At the r2SCAN level, GaSbO3 (Pcca, orthorhombic) shows an electron mass (along a) of 0.36 m_e, an electron mass (along b) of 0.38 m_e and an electron mass (along c) of 0.43 m_e.